First-principles data

## CsYZnTe2Se in Cmcm
r²SCAN+rVV10 results
m*_h,a: 0.19 mₑ
hole effective mass along the b axis: 2.2 mₑ
hole eff. mass (c direction): 5.0 mₑ

## RaSnTeO6 in P312
r2SCAN results
effective hole mass parallel to the ab plane: 4.7 mₑ
hole eff. mass (c direction): 3.2 mₑ

## Sr6AsN2Cl3 in C2/m
r²SCAN+rVV10 results
m_h at 9° to [100]: 4.5 mₑ
hole effective mass along the b axis: 4.9 mₑ
m_h at 9° to the (001) plane normal: 26 mₑ

## Cs2GeOS2 in C2/m
r²SCAN+rVV10 results
hole effective mass along the b axis: 1.2 mₑ
m_h at 15° to the (001) plane normal: 5.8 mₑ
m_h at 15° to [100]: 7.8 mₑ

## Sr5SnS6 in C2/m
r²SCAN+rVV10 results
hole mass 6° off the c-axis: 2.0 mₑ
m_h* (6° from a*): 2.1 mₑ
hole effective mass along the b axis: 9.6 mₑ

## tetrafluoroethylene (C2F4) in P21/c
r²SCAN+rVV10 results
hole mass 4° off the c-axis: 3.6 mₑ
hole effective mass along the b axis: 3.9 mₑ
m_h* (4° from a*): 46 mₑ

## BaSr2Ti2O7 in I4/mmm
r2SCAN results
effective hole mass parallel to the ab plane: 2.3 mₑ
hole eff. mass (c direction): 2.0 mₑ

## PuNBr in P4/nmm
r²SCAN+rVV10 results
effective hole mass parallel to the ab plane: 3.6 mₑ
hole eff. mass (c direction): 20 mₑ